Calculated properties

When C30H22Cl6N6Pd in P-1 is calculated with r²SCAN+rVV10, the hole effective mass mh* at 7° from [001] is 4.9 mₑ, the mh* (7° from b*) is 13 mₑ and the mh* (9° from a) is 17 mₑ.
We ran r²SCAN+U on MnAlO3 in P-1 and found that its hole mass along an axis tilted 11° from [1−11] is 1.6 mₑ, its hole mass along an axis tilted 17° from [10−1] is 5.5 mₑ and its hole effective mass at 15° from the b axis is 9.2 mₑ.
When C4H5AgN2 in P2_1/c, no. 14 is calculated with r²SCAN+rVV10, the b-axis hole effective mass is 1.7 mₑ, the effective hole mass along a direction tilted 19° from the normal to the a–b plane is 4.0 mₑ and the mh* (19° from a) is 7.3 mₑ.
When Sr3Ca2Si2N6 in C2/c, no. 15 is calculated with DFT (r2SCAN), the mh* (5° from a) is 0.67 mₑ, the effective hole mass along a direction tilted 5° from the normal to the a–b plane is 1.6 mₑ and the b-axis hole effective mass is 5.4 mₑ.
We ran DFT (r2SCAN) on CaB2O4 in Cc and found that its effective hole mass along a direction tilted 17° from the normal to the a–b plane is 2.7 mₑ, its mh* (17° from a) is 7.7 mₑ and its b-axis hole effective mass is 7.9 mₑ.
We ran r²SCAN+U on Mg14MnTiO16 in Pmmm, no. 47 and found that its b-axis hole effective mass is 10 mₑ and its a-axis hole mass mh,a is 28 mₑ.
When GaC3H7S2 in P-1, no. 2 is calculated with r²SCAN+rVV10, the mh* (16° from a) is 2.1 mₑ, the effective hole mass along a direction tilted 16° from the normal to the a–b plane is 4.9 mₑ and the hole effective mass at 5° from the b axis is 14 mₑ.
We ran DFT (r2SCAN) on double perovskite NaLaMgWO6 in C2/m, no. 12 and found that its b-axis hole effective mass is 3.0 mₑ, its hole effective mass mh* at 11° from [001] is 3.6 mₑ and its valence-band hole effective mass at an angle of 11° to the reciprocal axis a* is 7.2 mₑ.
We ran r²SCAN+U on MnTiMoO6 in P4_2nm, no. 102 and found that its mh (∥ ab) is 3.5 mₑ and its hole eff. mass (c direction) is 11 mₑ.
When LiErS2 in R-3m is calculated with DFT (r2SCAN), the mh (∥ ab) is 2.1 mₑ and the hole eff. mass (c direction) is 0.45 mₑ.
We ran r²SCAN+rVV10 on RbHC4O4Cl6 in C2/c, no. 15 and found that its effective hole mass along a direction tilted 13° from the normal to the a–b plane is 2.0 mₑ, its b-axis hole effective mass is 6.0 mₑ and its mh* (13° from a) is 15 mₑ.
We ran DFT (r2SCAN) on GeB4O7 in Pmn2_1, no. 31 and found that its hole eff. mass (c direction) is 1.9 mₑ, its b-axis hole effective mass is 2.1 mₑ and its a-axis hole mass mh,a is 2.4 mₑ.
When C8H6BCl2N in P-1 is calculated with r²SCAN+rVV10, the mh* (9° from a) is 5.3 mₑ and the hole effective mass at 8° from the b axis is 9.2 mₑ.
We ran r²SCAN+U on orthorhombic HoCrO3 and found that its a-axis hole mass mh,a is 3.3 mₑ, its hole eff. mass (c direction) is 3.9 mₑ and its b-axis hole effective mass is 4.2 mₑ.
When NaEuCu2F8 in I422, no. 97 is calculated with DFT (r2SCAN), the mh (∥ ab) is 19 mₑ.
We ran r²SCAN+rVV10 on Na4AgBr5 in Immm, no. 71 and found that its b-axis hole effective mass is 0.49 mₑ and its a-axis hole mass mh,a is 13 mₑ.
When Pb2Mn3O8 in C2/m is calculated with r²SCAN+U+rVV10, the valence-band hole effective mass at an angle of 17° to the reciprocal axis a* is 1.2 mₑ, the hole effective mass mh* at 17° from [001] is 2.5 mₑ and the b-axis hole effective mass is 4.1 mₑ.
We ran r²SCAN+U+rVV10 on CsRbV2Br8 in R-3, no. 148 and found that its mh (∥ ab) is 9.0 mₑ and its hole eff. mass (c direction) is 6.9 mₑ.
We ran r²SCAN+rVV10 on β-CsSb and found that its b-axis hole effective mass is 0.33 mₑ, its hole mass along an axis tilted 5° from [101] is 1.5 mₑ and its hole mass along an axis tilted 8° from [10−1] is 2.5 mₑ.
When Cs3AuF6 in P4/mnc, no. 128 is calculated with DFT (r2SCAN), the hole eff. mass (c direction) is 0.61 mₑ.
We ran r²SCAN+rVV10 on C7H14BiNO2S2 in P2_1, no. 4 and found that its b-axis hole effective mass is 1.4 mₑ, its a-axis hole mass mh,a is 3.5 mₑ and its hole effective mass mh* normal to the (001) plane is 49 mₑ.
When Bi3SbTe6 in R-3m, no. 166 is calculated with r²SCAN+rVV10, the mh (∥ ab) is 0.16 mₑ and the hole eff. mass (c direction) is 0.49 mₑ.
When BaP8 in P-1, no. 2 is calculated with DFT (r2SCAN), the effective hole mass along a direction tilted 38° from the normal to the a–b plane is 0.50 mₑ, the mh* (24° from a) is 1.0 mₑ and the mh* (31° from b*) is 2.5 mₑ.
When Sr2Cr3O8 in P-1, no. 2 is calculated with r²SCAN+U, the hole effective mass at 5° from the b axis is 2.1 mₑ, the hole mass along an axis tilted 19° from [101] is 3.5 mₑ and the effective hole mass along a direction tilted 24° from the normal to the a–b plane is 4.8 mₑ.
When CuMnIrO6 in C2/c, no. 15 is calculated with r²SCAN+U, the b-axis hole effective mass is 2.1 mₑ, the hole mass along an axis tilted 6° from [10−1] is 2.5 mₑ and the valence-band hole effective mass at an angle of 23° to the reciprocal axis a* is 4.4 mₑ.
When Na2PdIrF8 in P-1 is calculated with DFT (r2SCAN), the hole effective mass at 21° from the b axis is 17 mₑ, the hole mass along an axis tilted 23° from [1−10] is 22 mₑ and the effective hole mass along a direction tilted 8° from the normal to the a–b plane is 37 mₑ.
When BiCd2O2(PO4) in Cmc2_1, no. 36 is calculated with DFT (r2SCAN), the hole eff. mass (c direction) is 0.74 mₑ and the b-axis hole effective mass is 27 mₑ.
When Na2Zn3(SeO3)4·2H2O in C2/c is calculated with r²SCAN+rVV10, the mh* (2° from a) is 3.5 mₑ, the b-axis hole effective mass is 4.5 mₑ and the effective hole mass along a direction tilted 2° from the normal to the a–b plane is 24 mₑ.
When BiAlTeO6 in P-31c, no. 163 is calculated with DFT (r2SCAN), the mh (∥ ab) is 0.86 mₑ and the hole eff. mass (c direction) is 0.47 mₑ.
When MnCrTi(PO4)3 in R3c, no. 161 is calculated with r²SCAN+U, the mh (∥ ab) is 5.4 mₑ and the hole eff. mass (c direction) is 7.7 mₑ.
When K2LiCrCl6 in P-3m1, no. 164 is calculated with r²SCAN+U+rVV10, the mh (∥ ab) is 4.0 mₑ and the hole eff. mass (c direction) is 6.1 mₑ.
When CuZnCoF6 in C2/c, no. 15 is calculated with r²SCAN+U, the effective hole mass along a direction tilted 3° from the normal to the a–b plane is 7.7 mₑ.